Calculated properties

amorphous HfO2 with 6.7 OH per nm², surface Hf atom (bonded to 6 O, and to O of the adsorbate; 3.0 Å below the adsorbate-free surface's top heavy atom) beside intact adsorbed SO2, coverage 0.84 per nm² | r2SCAN ΔSCF on r2SCAN+rVV10 geometries (remark: its lab check passed, but had no case like this; one small patch, and a learned potential made the glass; its calibration, in a metal, may not carry over; less sure for a transition metal in a compound) | Hf 4f7/2 binding energy (referenced to the vacuum level of the adsorbate-free surface, calibrated to one measured line): 20.92 eV